First-principles data

The (010) surface of lithium zinc germanate (Li2ZnGeO4) (C2/m, No. 12) (4.4 Å film) was studied in HSE06@PBE, where its calculated minimum direct band gap equals 3.387 eV. Within PBEsol, the (11-20) intermetallic CoCuSn2 surface (P-3m1, No. 164) (6.0 Å film) is found to have an E_vac − EF of 4.4 eV.